crystal  space group  system  functional  remark  result
(011) twin in MnP-type NiSi  -  -  RPBE  not checked against measurements  interfacial energy of the grain boundary 0.230 J m-2
polar o-ZrO2 with 6.25% of the cations replaced by Al and 1.56% of the O sites left vacant as compensation  -  (001) film with εxx = εyy = 0% in the film plane, one Zr30Al2O63 SQS supercell, homogeneous reversal, former spacer layers carrying the polarization afterwards and former polar layers acting as spacers  PBEsol  the same calculation in r2SCAN+rVV10 missed its lab check; real films switch at far lower fields  intrinsic Ec from the steepest slope of the path (forward) 5.3 MV/cm; homogeneous-switching coercive field from the path's steepest slope, backward 2.9 MV/cm
the reaction MoF6* + H* → MoF5* + HF* on Mo/N-terminated β-Mo2N(001)  -  -  harmonic transition-state theory on optB88-vdW//rev-vdW-DF2  the same calculation in rev-vdW-DF2 missed its lab check on barriers; the saddle has no imaginary mode on a rigid slab; a lower path, on which other bonds change too, may exist  log10 of the forward rate constant in site⁻¹ s⁻¹ at 200 °C and unit coverages -1.9; log10 of the forward rate constant in site⁻¹ s⁻¹ at 300 °C and unit coverages 0.3; log10 of the forward rate constant in site⁻¹ s⁻¹ at 400 °C and unit coverages 1.8
amorphous Al2O3 with 7.2 OH/nm²  -  reaction O-H* + MoCl5 → O-MoCl4* + HCl at a full inhibitor layer of butyl(dimethylamino)dimethylsilane (bound by SiMe2(nBu)(NMe2) + H* → SiC6H15* + C2H7N; 2.7 per nm²), less one molecule per cell,, 1.11 nm² surface unit cell, gas-phase pressure of 10 Pa  transition-state theory on rev-vdW-DF2//r2SCAN+rVV10  not checked against measurements; an unconfirmed saddle; one patch of a glass that a learned potential made; the reference layer relaxed to a lower form; the separated products may be too high; the slab has a lower form; with estimated vibrations  log10 of the site-normalised net rate (s⁻¹) at 250 °C, parallel reactions not considered -2.6; log10 of the site-normalised net rate (s⁻¹) at 400 °C, parallel reactions not considered -2.4; log10 of the site-normalised net rate (s⁻¹) at 550 °C, parallel reactions not considered -2.2
gaseous SiF2(NEt2)  -  name: (diethylamido)difluorosilicon  ωB97M-V without VV10//ωB97X-D3(BJ)  -  molecular dipole moment 3.02 D
a-InGaZnO (In:Ga:Zn = 1:3:2)  -  Ga atom (bonded to 5 O; to 4 O without the defect; 2.24 Å from the defect) at an O vacancy holding one H (charge +1; as H on metal; the missing O was bonded to 3 Ga; nearest metals Ga at 1.7 Å, Ga at 2.0 Å, Ga at 2.2 Å, Ga at 3.5 Å and Ga at 3.5 Å)  r2SCAN  not checked against measurements; a learned potential made the glass; without the cell's charged background, about 0.2 eV higher per unit of positive charge; with the core hole its sign may differ  initial-state ΔBE(Ga 1s) vs. the Ga mean in the defect-free film 0.86 eV; Ga 1s BE shift (initial state only, same atom, defective minus pristine) 0.45 eV
indium gallium zinc oxide (ZnInGaO4)  #160  oxygen vacancies, ordered configuration, O site (1 Ga, 3 Zn neighbors), charge state q = 0, n_def = 1 × 10²⁰ cm⁻³  HSE06 (partly with r2SCAN force constants) + T-matrix and Boltzmann transport  the same calculation in r2SCAN missed its lab check; the real, disordered material conducts heat much less well; a lower structure may have been missed; this charge state may not be the stable one  average inverse relaxation time for phonon-defect scattering at 0.5 THz 0.049 ns⁻¹; average inverse relaxation time for phonon-defect scattering at 1 THz 0.83 ns⁻¹; average inverse relaxation time for phonon-defect scattering at 1.5 THz 5.4 ns⁻¹; average inverse relaxation time for phonon-defect scattering at 2 THz 46 ns⁻¹; average inverse relaxation time for phonon-defect scattering at 3 THz 63 ns⁻¹; average inverse relaxation time for phonon-defect scattering at 4 THz 74 ns⁻¹
H elimination from cyclo[CH2CH2CH2CH2CHCH]* to give cyclo[CH2CH2CH2CHCHCH]* + H* on the Si-terminated (112) face of tetragonal WSi2  -  -  RPBE//rev-vdW-DF2  -  barrier height from the adsorbed reactant to the transition state 0.65 eV; apparent activation energy relative to the gas-phase reactant 0.31 eV